First-principles data

Nb2VS9 [P2_1/m, #11], double counting: fixed, bands: pbesol, kelvin: 600 by PBEsol+DMFT at 600 K with a fixed double counting, paramagnetic => DMFT bandgap Eg in the PM phase 0.0 eV, DFT+DMFT mass enhancement factor 1.45, Sommerfeld coefficient γ per formula unit from DMFT 7.5 mJ/(mol K²), largest long-lived local moment along one axis in paramagnetic DMFT 0.53 Bohr magnetons, largest instantaneous local magnetic moment along one axis from DMFT 1.83 Bohr magnetons
Ti3Nb2Fe3Ru2Sb5 [Imm2, #44], double counting: fixed, bands: r2scan, kelvin: 600 by r²SCAN+DMFT at 600 K with a fixed double counting, paramagnetic => DMFT bandgap Eg in the PM phase 0.0 eV, largest long-lived local moment along one axis in paramagnetic DMFT 0.80 Bohr magnetons, largest instantaneous local magnetic moment along one axis from DMFT 1.80 Bohr magnetons
VPdGe [I-4m2], double counting: fixed, bands: r2scan, kelvin: 600 by r²SCAN+DMFT at 600 K with a fixed double counting, paramagnetic => DMFT bandgap Eg in the PM phase 0.0 eV, largest long-lived local moment along one axis in paramagnetic DMFT 1.33 Bohr magnetons, largest instantaneous local magnetic moment along one axis from DMFT 2.24 Bohr magnetons
VCrMn4Co6B6 [Pmm2, #25], double counting: fixed, bands: pbesol, kelvin: 600 by PBEsol+DMFT at 600 K with a fixed double counting, paramagnetic => DMFT bandgap Eg in the PM phase 0.0 eV, largest long-lived local moment along one axis in paramagnetic DMFT 2.20 Bohr magnetons, largest instantaneous local magnetic moment along one axis from DMFT 2.78 Bohr magnetons